Calculated properties

| crystal | case | theory | remark | result |
|---|---|---|---|---|
| a-Al2O3 (7.2 OH/nm²) | surface O atom (bonded to 2 H and Al; donating an H bond to Cl; 0.1 Å below the adsorbate-free surface's top heavy atom) beside reacted SiMeCl3 (split into CH3Cl2Si (on O) and Cl (with no bond to the surface)), coverage 0.90 per nm² | r²SCAN ΔSCF on r²SCAN+rVV10 geometries | its lab check passed, but had no case like this; one small patch, and a learned potential made the glass; the surface is metastable, as it has a lower form; other products may be lower | O 1s BE (vs. E_vac of the adsorbate-free surface, one-point calibration to experiment) 539.43 eV; oxygen 1s core-electron binding energy shift (ΔCEBE) from the same level in the substrate 3.40 eV; O 1s CLS in the initial-state approximation, relative to the substrate peak 2.21 eV; final-state (screening) contribution to the O 1s binding energy shift from the substrate line 1.19 eV |
| a-InGaZnO4 (6.9 OH/nm²) | surface O atom (bonded to Zn and Ga, and to B of the adsorbate; 0.5 Å below the adsorbate-free surface's top heavy atom) beside intact adsorbed BF3, coverage 0.86 per nm² | r²SCAN ΔSCF on r²SCAN+rVV10 geometries | its lab check passed, but had no case like this; one small patch, and a learned potential made the glass; the surface is metastable, as it has a lower form; partly dissociated, with a bond stretched by over 18%; a bond of the surface opens | O 1s BE (vs. E_vac of the adsorbate-free surface, one-point calibration to experiment) 536.08 eV; oxygen 1s core-electron binding energy shift (ΔCEBE) from the same level in the substrate 1.54 eV; O 1s CLS in the initial-state approximation, relative to the substrate peak 0.30 eV; final-state (screening) contribution to the O 1s binding energy shift from the substrate line 1.24 eV |
| amorphous SiO2 with 4.1 OH per nm² | surface O atom (bonded to Si, and to Al of the adsorbate; 0.4 Å below the adsorbate-free surface's top heavy atom; one of 3 alike) beside the adsorbed product of the step O-H* + (O)2AlCl* → (O)3Al* + HCl (earlier: AlCl3 monomer binds at O-H and loses Cl as HCl, then the grafted group loses Cl as HCl to another O-H), coverage 0.69 per nm² | r²SCAN ΔSCF on r²SCAN+rVV10 geometries | its lab check passed, but had no case like this; one small patch, and a learned potential made the glass; the surface is metastable, as it has a lower form; the product may have lower forms | O 1s BE (vs. E_vac of the adsorbate-free surface, one-point calibration to experiment) 537.43 eV; oxygen 1s core-electron binding energy shift (ΔCEBE) from the same level in the substrate -0.77 eV; O 1s CLS in the initial-state approximation, relative to the substrate peak -0.82 eV; final-state (screening) contribution to the O 1s binding energy shift from the substrate line 0.05 eV |
| non-crystalline Al2O3 on the (-201) plane of beta-phase Ga2O3 | mean line of the regular O atoms inside the β-Ga2O3 in a stack | r²SCAN ΔSCF on HSE06 geometries | one small model of the interface; the glass has partly ordered | core-level O 1s binding energy (from the valence band maximum of β-Ga2O3, calibrated to one measured line) 528.56 eV |
| (2×2) phase of fcc-site O on Ir(111) at 1/4 ML coverage | surface O atom (bonded to 3 Ir; level with the surface's top heavy atom; one of 4 alike) | RPBE ΔSCF on r²SCAN+rVV10 geometries | - | O 1s core-level binding energy relative to E_F (calibrated against one experimental peak) 530.38 eV |
| β-Si3N4(0001) with 6.0 NH2 and 6.0 NH per nm² | O atom (in C5H7O2, which has no bond to the surface; bonded to C; accepting 3 H bonds from N; one of 2 alike) of reacted acetylacetone (enol) (split into C5H7O2 (with no bond to the surface) and H (on N)), coverage 0.67 per nm² | HSE06 ΔSCF on r²SCAN+rVV10 geometries | its lab check passed, but had no case like this; other products may be lower | O 1s BE (vs. E_vac of the adsorbate-free surface, one-point calibration to experiment) 534.50 eV |
| bare wurtzite ZnO(10-10) | surface O atom (bonded to 3 Zn, and to Hf of the adsorbate; 0.1 Å below the adsorbate-free surface's top heavy atom) beside the adsorbed product of the step HfCl3* → HfCl2* + Cl* (earlier: HfCl4 dissociates at its bond to Cl), coverage 0.75 per nm² | r²SCAN ΔSCF on r²SCAN+rVV10 geometries | its lab check passed, but had no case like this; the product may have lower forms | O 1s BE (vs. E_vac of the adsorbate-free surface, one-point calibration to experiment) 535.16 eV; oxygen 1s core-electron binding energy shift (ΔCEBE) from the same level in the substrate -0.31 eV; O 1s CLS in the initial-state approximation, relative to the substrate peak -0.37 eV; final-state (screening) contribution to the O 1s binding energy shift from the substrate line 0.06 eV |
| amorphous HfO2 and amorphous SiO2 between TiN(001) electrodes with 1.7 more O per nm² | O atom (bonded to 1 Ti at 2.06 Å, 2 Hf at 2.14 to 2.21 Å and 1 La at 2.48 Å; bonded to the added La; 2.1 Å into the amorphous HfO2 from the electrode's outer plane) at La on Hf's site (2.9 Å into the amorphous HfO2 from the electrode's outer plane) in a stack | PBEsol ΔSCF on r²SCAN geometries | atoms' shifts narrowly missed their lab check; one small model of the interface; includes a wider rearrangement of the stack; the oxide's binding energies are probably too high | O 1s core-level binding energy referenced to E_F and calibrated against one experimental peak 530.75 eV |
| hydroxyl-covered monoclinic HfO2(-111) with OH densities of 2.3 nm⁻² (terminal) and 2.3 nm⁻² (bridging) | surface O atom (bonded to 2 Hf, and to Si of the adsorbate; 0.6 Å below the adsorbate-free surface's top heavy atom) beside intact adsorbed (3-aminopropyl)triethoxysilane, coverage 0.76 per nm² | r²SCAN ΔSCF on r²SCAN+rVV10 geometries | its lab check passed, but had no case like this; partly dissociated, with a bond stretched by over 18%; a bond of the surface opens | O 1s BE (vs. E_vac of the adsorbate-free surface, one-point calibration to experiment) 535.58 eV; oxygen 1s core-electron binding energy shift (ΔCEBE) from the same level in the substrate 0.37 eV; O 1s CLS in the initial-state approximation, relative to the substrate peak -0.12 eV; final-state (screening) contribution to the O 1s binding energy shift from the substrate line 0.49 eV |
| bare AlN(10-10) | O atom (in C3H7O; bonded to C, and to Al of the surface) of reacted iPrOH (split into C3H7O (on Al) and H (on N)), coverage 1.08 per nm² | PBEsol ΔSCF on r²SCAN+rVV10 geometries | its lab check passed, but had no case like this; other products may be lower | O 1s BE (vs. E_vac of the adsorbate-free surface, one-point calibration to experiment) 535.56 eV |
| amorphous ZrO2 sandwiched between TiN(001) electrodes with 5.2 additional O atoms/nm² | O atom (bonded to 2 Zr at 1.91 to 2.00 Å with an angle of 160°; 4.3 Å into the amorphous ZrO2 from the electrode's outer plane) in a stack | PBEsol ΔSCF on r²SCAN geometries | atoms' shifts narrowly missed their lab check; one small model of the interface; the oxide's binding energies are probably too high | O 1s core-level binding energy referenced to E_F and calibrated against one experimental peak 529.61 eV |
| clean (100) surface of silicon with p(2×2) ordering of buckled dimers | O atom (bonded to S, and to Si of the surface; one of 2 alike) of intact adsorbed SO2, coverage 0.85 per nm² | HSE06 ΔSCF on r²SCAN+rVV10 geometries | its lab check passed, but had no case like this | O 1s BE (vs. E_vac of the adsorbate-free surface, one-point calibration to experiment) 536.69 eV |